Carbon substituting for antimony (CSb) in tetragonal ordered Ga0.5Al0.5Sb (P-4m2) (alloy with an ordered atomic arrangement) was studied in r2SCAN+rVV10, where its Bader charge of the C atom (defect charge -1) equals -2.13 e.
Within LAK, C_N in the TiN(001)/a-HfO2/TiN(001) stack (interface 1, first electrode layer from the oxide, 5 titanium neighbours, N = 8.6×10¹³ cm⁻²) (remark: one site in one model) is found to have a Bader charge of the C atom of -1.92 e.
C on O's site in a stack of amorphous HfO2 and amorphous SiO2 between TiN(001) electrodes with 1.7 more O per nm² (in the electrode's outer plane at interface 2 (with the amorphous SiO2), at a site bonded to 1 Si + 1 Ti, 8.6×10¹³ per cm²) was studied in LAK (remark: one site in one model; the defect moves or rebonds away from this site), where its Bader charge of the C atom equals -0.98 e.
Within r2SCAN+rVV10, carbon in an interstitial position (C_i) in tetragonal ordered AlSb0.5As0.5 (P-4m2) (alloy with an ordered atomic arrangement) is found to have a Bader charge of the C atom (defect charge +1) of -1.70 e, a Bader charge of the C atom (defect charge 0) of -1.86 e and a Bader charge of the C atom (defect charge -1) of -1.88 e.